Simulation summary

harmonic transition-state theory on r2SCAN+rVV10//rev-vdW-DF2 predicts that the reaction Al(CH3)2I* → Al(CH3)2* + I* on Al-terminated D023-ZrAl3(110) (remark: the same calculation in rev-vdW-DF2 missed its lab check on barriers) has a log10 k_f(200 °C) in s⁻¹ of 11.7, a log10 k_f(300 °C) in s⁻¹ of 11.8, a log10 k_f(400 °C) in s⁻¹ of 11.9, a base-10 logarithm of the per-site reverse rate constant in s⁻¹ at 300 °C and unit coverages of 9.0 and a log10 of the fraction of gas-phase collisions with the surface that lead to reaction at 300 °C of 0.0.
harmonic transition-state theory on RPBE//rev-vdW-DF2 predicts that the reaction CHCHCCHCHCHO* + O* → CHCHCCHCHCO* + OH* on Rh(100) has a log₁₀(k_1/s⁻¹), forward step, per site with θ = 1 for each adsorbed reactant, T = 200 °C of 3.1, a log₁₀(k_1/s⁻¹), forward step, per site with θ = 1 for each adsorbed reactant, T = 300 °C of 4.8, a log₁₀(k_1/s⁻¹), forward step, per site with θ = 1 for each adsorbed reactant, T = 400 °C of 6.0 and a base-10 logarithm of the per-site reverse rate constant in s⁻¹ at 300 °C and unit coverages of -0.5.
harmonic transition-state theory on RPBE//rev-vdW-DF2 gives the reaction MoH2(EtCp)2* + O* → MoH2(EtCp)* + cyclo[C(CH2CH3)(O)CHCHCHCH]* on Mo(110) precovered with 9.1 O per nm² (surface cell area 1.75 nm²) (remark: an adsorbate's ring lies on the surface, and has nearly left its metal; the barrier may be too low, as DFT didn't follow the whole path; DFT didn't follow the whole path; may be too fast, as any rise to the separated fragments isn't counted) a log₁₀(k_1/s⁻¹), forward step, per site with θ = 1 for each adsorbed reactant, T = 200 °C of -10.0, a log₁₀(k_1/s⁻¹), forward step, per site with θ = 1 for each adsorbed reactant, T = 300 °C of -6.2 and a log₁₀(k_1/s⁻¹), forward step, per site with θ = 1 for each adsorbed reactant, T = 400 °C of -3.5.
harmonic transition-state theory on optB88-vdW//rev-vdW-DF2 gives the reaction Co(tmeda)Cl2* + SiI3* → Co(tmeda)Cl* + SiClI3* on Co/Si-terminated CoSi2(110) (tmeda: tetramethylethylenediamine) (remark: the same calculation in rev-vdW-DF2 missed its lab check on barriers; close to its periodic image, so may depend on the cell's size; only an estimate, as no saddle converged) a log₁₀(k_1/s⁻¹), forward step, per site with θ = 1 for each adsorbed reactant, T = 200 °C of 6.1, a log₁₀(k_1/s⁻¹), forward step, per site with θ = 1 for each adsorbed reactant, T = 300 °C of 7.3, a log₁₀(k_1/s⁻¹), forward step, per site with θ = 1 for each adsorbed reactant, T = 400 °C of 8.2 and a base-10 logarithm of the per-site reverse rate constant in s⁻¹ at 300 °C and unit coverages of 11.3.
harmonic transition-state theory on RPBE//rev-vdW-DF2 gives the splitting of surface-bound CH2OH into surface-bound CH2 and OH on the Si-terminated (210) face of HfSi (b shortest, a longest) a log10 k_f(200 °C) in s⁻¹ of 9.0, a log10 k_f(300 °C) in s⁻¹ of 9.8, a log10 k_f(400 °C) in s⁻¹ of 10.3 and a base-10 logarithm of the per-site reverse rate constant in s⁻¹ at 300 °C and unit coverages of -6.2.
harmonic transition-state theory on rev-vdW-DF2 predicts that the cleavage of SiH2I2* into SiHI2* and H* on the (100) face of Co/Si-terminated CoSi predosed with 1.3 iPr-amd per square nanometre (1.56 nm² cell, iPr-amd: N,N'-diisopropylacetamidinate) (remark: this method missed its lab check on clean surfaces' barriers) has a log10 k_f(200 °C) in s⁻¹ of 11.5, a log10 k_f(300 °C) in s⁻¹ of 11.8, a log10 k_f(400 °C) in s⁻¹ of 12.0 and a log10(reaction probability per collision from the gas) at 300 °C, site blocking by the layer ignored of 0.0.
harmonic transition-state theory on rev-vdW-DF2 gives the elementary step (CH3)2NNH2* → N(CH3)2* + NH2* over Ir(111) in the presence of 7.8 preadsorbed CO species per nm² (surface cell area 1.03 nm²) (remark: this method missed its lab check on clean surfaces' barriers; the layer rearranges into a higher form than its reference, and a lower one may exist; may be too fast, as any rise to the separated fragments isn't counted) a log10 k_f(200 °C) in s⁻¹ of 7.2, a log10 k_f(300 °C) in s⁻¹ of 8.4 and a log10 k_f(400 °C) in s⁻¹ of 9.3.
harmonic transition-state theory on optB88-vdW//rev-vdW-DF2 gives the reaction CH3NC(CH)N* → CH3NCCH* + N* on Al/Cu-terminated θ-CuAl2(101) (remark: the same calculation in rev-vdW-DF2 missed its lab check on barriers; the surface itself rearranges) a log10 k_f(200 °C) in s⁻¹ of 2.8, a log10 k_f(300 °C) in s⁻¹ of 4.8, a log10 k_f(400 °C) in s⁻¹ of 6.2 and a base-10 logarithm of the per-site reverse rate constant in s⁻¹ at 300 °C and unit coverages of 8.4.
harmonic transition-state theory on optB88-vdW//rev-vdW-DF2 predicts that the reaction H2* → 2 H* on I-precovered (6.5 nm⁻²), Al-terminated Al3Ta(110) (surface cell area 1.4 nm²) (remark: the same calculation in rev-vdW-DF2 missed its lab check on clean surfaces' barriers; the layer has a lower arrangement that the search missed; the layer rearranges into a higher form than its reference, and a lower one may exist; the saddle is mainly another motion than the bond's breaking) has a log10 k_f(200 °C) in s⁻¹ of 1.7, a log10 k_f(300 °C) in s⁻¹ of 3.2, a log10 k_f(400 °C) in s⁻¹ of 4.2 and a log10(reaction probability per collision from the gas) at 300 °C, site blocking by the layer ignored of -8.4.
harmonic transition-state theory on rev-vdW-DF2 gives the reaction Ru(cymene)(tmm)* → Ru(cymene)* + tmm* on Ru(0001) precovered with 7.5 O per nm² (1.59 nm² cell, cymene: p-cymene, tmm: trimethylenemethane) (remark: this method missed its lab check on clean surfaces' barriers; only an estimate, as no saddle converged; may be too fast, as any rise to the separated fragments isn't counted) a log10 k_f(200 °C) in s⁻¹ of 10.7, a log10 k_f(300 °C) in s⁻¹ of 11.0 and a log10 k_f(400 °C) in s⁻¹ of 11.3.
harmonic transition-state theory on rev-vdW-DF2 predicts that the reaction Ti(NH3)Cp2* → Ti(NH2)Cp2* + H* on N/Ti-terminated TiN(100) (remark: this method missed its lab check on barriers; the barrier may be far too high, as the path may not begin at the reactant's lowest pose) has a log10 k_f(200 °C) in s⁻¹ of 5.4, a log10 k_f(300 °C) in s⁻¹ of 6.7, a log10 k_f(400 °C) in s⁻¹ of 7.5 and a base-10 logarithm of the per-site reverse rate constant in s⁻¹ at 300 °C and unit coverages of -0.5.
harmonic transition-state theory on RPBE//rev-vdW-DF2 predicts that the reaction Hf(NH3)Cp2* → Hf(NH2)Cp2* + H* on Hf/N-terminated HfN(100) (remark: the barrier may be far too high, as the path may not begin at the reactant's lowest pose; DFT didn't follow the whole path) has a log10 k_f(200 °C) in s⁻¹ of 2.4, a log10 k_f(300 °C) in s⁻¹ of 4.3, a log10 k_f(400 °C) in s⁻¹ of 5.6 and a base-10 logarithm of the per-site reverse rate constant in s⁻¹ at 300 °C and unit coverages of -11.3.
harmonic transition-state theory on r2SCAN+rVV10//rev-vdW-DF2 gives the reaction Al(C2H5)3* → Al(C2H5)2* + C2H5* on Al-terminated RuAl(100) precovered with 2.5 acac per nm² (1.61 nm² cell, acac: acetylacetonate) (remark: the same calculation in rev-vdW-DF2 missed its lab check on clean surfaces' barriers; may be too fast, as any rise to the separated fragments isn't counted) a log10 k_f(200 °C) in s⁻¹ of -0.6, a log10 k_f(300 °C) in s⁻¹ of 1.8, a log10 k_f(400 °C) in s⁻¹ of 3.5 and a log10(reaction probability per collision from the gas) at 300 °C, site blocking by the layer ignored of -7.0.
harmonic transition-state theory on optB88-vdW//rev-vdW-DF2 gives the reaction Si2Cl6* → 2 SiCl3* on Si-terminated tetragonal MoSi2(112) precovered with 1.8 C6H6 per nm² (surface cell area 1.65 nm²) (remark: the same calculation in rev-vdW-DF2 missed its lab check on clean surfaces' barriers; only an estimate, as no saddle converged; may be too fast, as any rise to the separated fragments isn't counted; further bonds break past the saddle) a log10 k_f(200 °C) in s⁻¹ of 1.0, a log10 k_f(300 °C) in s⁻¹ of 2.9, a log10 k_f(400 °C) in s⁻¹ of 4.3 and a log10(reaction probability per collision from the gas) at 300 °C, site blocking by the layer ignored of -5.9.
harmonic transition-state theory on r2SCAN+rVV10//rev-vdW-DF2 predicts that the reaction Ni(iPr-dad)2* → Ni(iPr-dad)* + iPr-dad* on Ni/Si-terminated NiSi(111) precovered with 1.3 N(CH3)2 per nm² (1.54 nm² cell, iPr-dad: 1,4-diisopropyl-1,4-diazabutadiene) (remark: the same calculation in rev-vdW-DF2 missed its lab check on clean surfaces' barriers; the barrier may be too high, as the path starts above the reactants' lowest state; DFT didn't follow the whole path; may be too fast, as any rise to the separated fragments isn't counted) has a log10 k_f(200 °C) in s⁻¹ of 6.3, a log10 k_f(300 °C) in s⁻¹ of 7.2 and a log10 k_f(400 °C) in s⁻¹ of 7.9.
harmonic transition-state theory on r2SCAN+rVV10//rev-vdW-DF2 gives TiCl4* + H* → TiCl3* + HCl* on Al-terminated Al3Ti(110) with a H precoverage of 17.1 per nm² (surface cell area 1.4 nm²) (remark: the same calculation in rev-vdW-DF2 missed its lab check on clean surfaces' barriers; an adsorbed state may be short-lived; the barrier may be far too high, as the path may not begin at the reactant's lowest pose; the surface itself rearranges; the layer rearranges into a higher form than its reference, and a lower one may exist; the search may have missed a lower arrangement of the layer; may be too fast, as any rise to the separated fragments isn't counted) a log₁₀(k_1/s⁻¹), forward step, per site with θ = 1 for each adsorbed reactant, T = 200 °C of -14.5, a log₁₀(k_1/s⁻¹), forward step, per site with θ = 1 for each adsorbed reactant, T = 300 °C of -9.7 and a log₁₀(k_1/s⁻¹), forward step, per site with θ = 1 for each adsorbed reactant, T = 400 °C of -6.3.
harmonic transition-state theory on r2SCAN+rVV10//rev-vdW-DF2 gives the step in which adsorbed CH3N(C)CH2C(CH3)O and adsorbed O react to give adsorbed CH3N(C)CH2C(CH2)O and adsorbed OH on Ni(111) (remark: the same calculation in rev-vdW-DF2 missed its lab check on barriers; the barrier may be too low, as DFT didn't follow the whole path) a log₁₀(k_1/s⁻¹), forward step, per site with θ = 1 for each adsorbed reactant, T = 200 °C of 7.5, a log₁₀(k_1/s⁻¹), forward step, per site with θ = 1 for each adsorbed reactant, T = 300 °C of 8.5, a log₁₀(k_1/s⁻¹), forward step, per site with θ = 1 for each adsorbed reactant, T = 400 °C of 9.2 and a base-10 logarithm of the per-site reverse rate constant in s⁻¹ at 300 °C and unit coverages of 4.0.
harmonic transition-state theory on rev-vdW-DF2 predicts that the reaction iPr-amd* + HCOOH* → HiPr-amd* + HCOO* on Co(0001) (HiPr-amd: N,N'-diisopropylacetamidine, iPr-amd: N,N'-diisopropylacetamidinate) (remark: this method missed its lab check on barriers) has a log₁₀(k_1/s⁻¹), forward step, per site with θ = 1 for each adsorbed reactant, T = 200 °C of 8.6, a log₁₀(k_1/s⁻¹), forward step, per site with θ = 1 for each adsorbed reactant, T = 300 °C of 9.2, a log₁₀(k_1/s⁻¹), forward step, per site with θ = 1 for each adsorbed reactant, T = 400 °C of 9.6 and a base-10 logarithm of the per-site reverse rate constant in s⁻¹ at 300 °C and unit coverages of 6.7.
harmonic transition-state theory on RPBE//rev-vdW-DF2 gives CH4* → CH3* + H* on Si-terminated Mo3Si(110) with 7.4 CH3 nm⁻² preadsorbed (surface cell area 1.35 nm²) (remark: the layer has a lower arrangement that the search missed; the barrier may be too high, as the path starts above the reactants' lowest state; the layer rearranges into a higher form than its reference, and a lower one may exist) a log10 k_f(200 °C) in s⁻¹ of -11.3, a log10 k_f(300 °C) in s⁻¹ of -7.7, a log10 k_f(400 °C) in s⁻¹ of -5.1 and a log10(reaction probability per collision from the gas) at 300 °C, site blocking by the layer ignored of -20.8.
harmonic transition-state theory on r2SCAN+rVV10//rev-vdW-DF2 predicts that the reaction step Ta(CH3O)4(NH3)(ad) → Ta(CH3OH)(CH3O)3(NH2)(ad) over ε-TaN(10-11) with nitrogen termination (remark: the same calculation in rev-vdW-DF2 missed its lab check on barriers) has a log10 k_f(200 °C) in s⁻¹ of 2.9, a log10 k_f(300 °C) in s⁻¹ of 4.7, a log10 k_f(400 °C) in s⁻¹ of 6.0 and a lg(k_rev/s⁻¹) at 300 °C of 8.2.
harmonic transition-state theory on RPBE//rev-vdW-DF2 predicts that the reaction SiH3Cl* → SiH3* + Cl* on Si-terminated tetragonal WSi2(112) precovered with 4.0 N(CH3)2 per nm² (1.24 nm² cell) (remark: the barrier may be too high, as the path starts above the reactants' lowest state; the reactant is unbound in this method, so this means little) has a log10 k_f(200 °C) in s⁻¹ of -15.7, a log10 k_f(300 °C) in s⁻¹ of -11.0 and a log10 k_f(400 °C) in s⁻¹ of -7.7.
harmonic transition-state theory on optB88-vdW//rev-vdW-DF2 predicts that the reaction TiCpCl3* → Ti(cyclo[CCHCHCHCH])Cl3* + H* on Al-terminated γ-TiAl(110) precovered with 7.3 Cl per nm² (surface cell area 1.37 nm²) (remark: the same calculation in rev-vdW-DF2 missed its lab check on clean surfaces' barriers; the surface itself rearranges; the layer rearranges into a lower form than its reference; counts from the reactant's rearranged layer; the top may be too high, as its layer is in a higher form than the reactant's; the search may have missed a lower arrangement of the layer; may include a further rebuilding of the surface; the layer is metastable; may be too fast, as any rise to the separated fragments isn't counted) has a log10 k_f(200 °C) in s⁻¹ of -0.9, a log10 k_f(300 °C) in s⁻¹ of 1.4 and a log10 k_f(400 °C) in s⁻¹ of 3.0.
harmonic transition-state theory on optB88-vdW//rev-vdW-DF2 gives the reaction SiHCl3* → SiHCl2* + Cl* on Si-terminated IrSi(011) (axes b < a < c) precovered with 7.6 Cl per nm² (surface cell area 1.57 nm²) (remark: the same calculation in rev-vdW-DF2 missed its lab check on clean surfaces' barriers; the layer rearranges into a higher form than its reference, and a lower one may exist; may be too fast, as any rise to the separated fragments isn't counted) a log10 k_f(200 °C) in s⁻¹ of -8.6, a log10 k_f(300 °C) in s⁻¹ of -5.1, a log10 k_f(400 °C) in s⁻¹ of -2.6 and a log10(reaction probability per collision from the gas) at 300 °C, site blocking by the layer ignored of -17.4.
harmonic transition-state theory on r2SCAN+rVV10//rev-vdW-DF2 predicts that the splitting of surface-bound SiH4 into surface-bound SiH3 and one hydrogen adatom on the Si termination of C54-TiSi2(111) precovered with CH3 at an areal density of 10.3 nm⁻² (surface cell area 1.36 nm²) (remark: the same calculation in rev-vdW-DF2 missed its lab check on clean surfaces' barriers; the surface itself rearranges; the layer has a lower arrangement that the search missed; may include a further rebuilding of the surface) has a log10 k_f(200 °C) in s⁻¹ of 2.1, a log10 k_f(300 °C) in s⁻¹ of 3.4 and a log10 k_f(400 °C) in s⁻¹ of 4.4.
harmonic transition-state theory on r2SCAN+rVV10//rev-vdW-DF2 gives the elementary step Al(CH3CH(CH2)CH3)2(CH2CHCH2)* → Al(CH3CH(CH2)CH3)2* + CH2CHCH2* on the Al-terminated NiAl(100) surface (remark: the same calculation in rev-vdW-DF2 missed its lab check on barriers) a log10 k_f(200 °C) in s⁻¹ of 9.0, a log10 k_f(300 °C) in s⁻¹ of 9.7, a log10 k_f(400 °C) in s⁻¹ of 10.2, a base-10 logarithm of the per-site reverse rate constant in s⁻¹ at 300 °C and unit coverages of 5.5 and a log10 of the fraction of gas-phase collisions with the surface that lead to reaction at 300 °C of 0.0.
harmonic transition-state theory on rev-vdW-DF2 predicts that the reaction Si3H8* → SiH3SiH2* + SiH3* on Si-terminated PtSi(011) (axes b < a < c) precovered with 3.8 CH3 per nm² (surface cell area 1.58 nm²) (remark: this method missed its lab check on clean surfaces' barriers) has a log10 k_f(200 °C) in s⁻¹ of 5.6, a log10 k_f(300 °C) in s⁻¹ of 6.7, a log10 k_f(400 °C) in s⁻¹ of 7.4, a base-10 logarithm of the per-site reverse rate constant in s⁻¹ at 300 °C and unit coverages of -5.5 and a log10(reaction probability per collision from the gas) at 300 °C, site blocking by the layer ignored of -5.4.